DFT results

At the HSE level, Br₆GeNa₂Sr [R3] (on the lattice of Na2SrSnBr6) shows a mean nearest-neighbour (NN) spacing of 2.910 Å and a ⟨d⟩ from the Ge site to its 6 NNs of 2.869 Å. According to r²SCAN, Ga₂InN₄Sc [I-4] (on the lattice of YInGa2N4) has a mean nearest-neighbour (NN) spacing of 2.042 Å and a ⟨d⟩ from the Sc site to its 4 NNs of 2.134 Å. At the r²SCAN level, Ir₂Mn [Cmmm] (+3.6% uniaxial strain along [010], other dimensions held) shows a mean nearest-neighbour (NN) spacing of 2.680 Å and a largest Ir–ligand distance in the first coordination shell of 2.809 Å. At the r²SCAN+D3(BJ) level, S₂Se₄Sn₂Zr [P3m1] (+2.4% uniaxial strain along [0001], other dimensions held) shows a mean nearest-neighbour (NN) spacing of 2.649 Å, a smallest first-neighbour distance of sulfur of 2.572 Å and a largest S–ligand distance in the first coordination shell of 2.607 Å. According to r²SCAN, NbWTiO9 [P3m1] (on the lattice of NbWIrO9) has a mean nearest-neighbour (NN) spacing of 1.869 Å and a ⟨d⟩ from the Ti site to its 6 NNs of 1.898 Å. At the HSE level, O₂Ti [C2/m] (on the lattice of HfO2) shows a mean nearest-neighbour (NN) spacing of 1.902 Å and a ⟨d⟩ from the Ti site to its 6 NNs of 2.070 Å. According to r²SCAN+rVV10, MoO3-II [P21/m] (+1.5% uniaxial strain along [001], other dimensions held) has a mean nearest-neighbour (NN) spacing of 1.755 Å, a smallest first-neighbour distance of oxygen of 1.669 Å and a largest O–ligand distance in the first coordination shell of 1.939 Å. According to r²SCAN, In₄PSb₃ [Cm] (+2% uniaxial strain along [001], other dimensions held) has a mean nearest-neighbour (NN) spacing of 2.723 Å, a smallest first-neighbour distance of antimony of 2.802 Å and a largest Sb–ligand distance in the first coordination shell of 2.895 Å.